First-principles data

rev-vdW-DF2 gives the dissociation of adsorbed SiH₂CH₃ into adsorbed CH₃ and SiH₂ on Si-terminated hexagonal MoSi₂(10-11) (remark: not checked against measurements) a reaction energy with each species adsorbed separately of -0.17 eV.

B3LYP-D4/C-PCM gives the intermediate in the aqueous cleavage of the Si-H bond of Si(OSiH3)(SiH3)2-H (a cluster model of silicon's native oxide) by F⁻ (3 further explicit waters, etchant at 1 mol/L, associative path; at this point: adduct) a Si–H distance to the leaving group of 1.481 Å, a new Si–F bond length of 2.360 Å and an angle of the new bond relative to the bond to the leaving group of 79 °.

r2SCAN+rVV10 predicts that the reaction Si-O + HF → Si-F + H-O of one molecule with one Si-O bond in a-MgSiO₃ (at one 1.61 Å bond picked as typical, with the attacked Si bonded to 4 O, and the leaving O to 2 Si and 1 Mg at angles of 126° and 130° to the bond, with the molecule beside it, before it reacts) (remark: a learned potential made the glass; other bonds change too) has a Si–O distance (attacked atom to leaving atom) of 1.61 Å, a distance from the molecule-derived F to the attacked Si site of 3.28 Å, a d(F_molecule–H_transferred) of 1.20 Å and a r(leaving O···transferred H) of 3.31 Å.

detailed balance with unit sticking on rev-vdW-DF2 gives HCN on Al/Sc-terminated Al₃Sc(111) (remark: this method missed its lab check on binding energies) a lg(k_des/s⁻¹) at T = 200 °C of -1.3, a lg(k_des/s⁻¹) at T = 300 °C of 1.8 and a lg(k_des/s⁻¹) at T = 400 °C of 4.1.

RPBE//r2SCAN+rVV10 gives the reaction TiBr4 → TiBr3* + Br* on clean (0001) surface of ruthenium (slab cell with a surface area of 1.01 nm²) (remark: r2SCAN+rVV10 missed its lab check on barriers; a higher saddle may lie on the way; other bonds change too) an energy of the transition state with respect to the separated reactants of -1.56 eV.

HSE06-D3(BJ)//r2SCAN+rVV10 gives the reaction MoCl5 → MoCl4* + Cl* at a full inhibitor layer of 1,2,4-triazole (bound by triazole + OH* → C2H2N3* + H2O; 2.7 per nm²) on OH-terminated amorphous Al₂O₃ (7.2 OH nm⁻²) (slab cell with a surface area of 1.11 nm²) (remark: not checked against measurements; one patch of a glass that a learned potential made; the slab has a lower form) an adsorbed-product state energy with respect to the isolated reactants of -1.79 eV.

r2SCAN-D4//rev-vdW-DF2 predicts that solid Al2(NEt2)2(tBu)2Cl2 (P-1 molecular crystal, 1 f.u. per primitive unit cell, hypothetical packing using the Ga analogue as template) (remark: the same calculation in rev-vdW-DF2 missed its lab check on differences between like compounds; melting and decomposition are ignored; this method overstates metal-organics' vapor pressures, on average over tenfold) has a log10 vapour pressure (Pa) at 25 °C of -3.4, a log10 vapour pressure (Pa) at 150 °C of 2.7, a log10 vapour pressure (Pa) at 200 °C of 4.2, a log10 vapour pressure (Pa) at 250 °C of 5.4 and a sublimation point at 1 Torr of 407 K.

HSE06 ΔSCF on r2SCAN geometries gives amorphous In-Ga-Zn-O (In:Ga:Zn = 1:2:1) (undefected host, quenched structure no. 3) (remark: such values missed their lab check; a learned potential made the glass) a shift in the average binding-energy separation (O 1s minus In 3d) with respect to crystalline In₂O₃ of 0.17 eV, a Δ[E_B(O 1s) − E_B(Ga 2p)] (mean binding energies, relative to crystalline β-Ga₂O₃) of -0.27 eV and a shift in the average binding-energy separation (O 1s minus Zn 2p) with respect to crystalline ZnO of -0.13 eV.

r2SCAN+rVV10 gives a free-standing (001) film of 6 cation layers cut from monoclinic (P21/c) ZrO2 (with 2 × (O replaced by NH) on each face per 27 Å² cell) (remark: not checked against measurements; sensitive to the arrangement of H) a magnitude of the vacuum-level step across the film of 0.00 eV and an ionisation potential shift relative to the clean slab (measured from the bulk valence band maximum, averaged over the two faces) of -1.72 eV.

ωB97M(2)//PBE0-D3(BJ) predicts that the gas-phase reaction SnH3(OiPr) → SnH4 + Me2CO (remark: not checked against measurements) has a ΔH(298 K) of reaction of 62.6 kJ mol⁻¹.

r2SCAN on r2SCAN+rVV10 geometries gives an O atom (in O4Ru; bonded to Ru, and to Si of the surface) of reacted RuO4 (turned into CH3O4Ru (with CH3 from the slab, on Si)) on amorphous SiO2 with 2.1 OSiMe3 and 2.1 OH per nm² (at a coverage of 0.69/nm²) (remark: one small patch, and a learned potential made the glass; the surface is metastable, as it has a lower form; other products may be lower) an O Bader charge (ground state) of -1.21 e, a final-state Bader charge of O, including the core-hole charge of -0.76 e and a Bader electron gain ΔN of the adsorbate in response to core ionization (overestimates the transferred charge) of 0.23.

r2SCAN+rVV10 predicts that a short-circuited SrMoO₃(001)/wurtzite AlN(0001)/SrMoO₃(001) capacitor with MoO₂-terminated electrodes (8 cation planes thick, cubic perovskite SrMoO3 strained to fit the film, single domain) (remark: not checked against measurements; an electrode reconstructed; an interface reacted) has a P_z(film center)/P_z(bulk) of 97 %.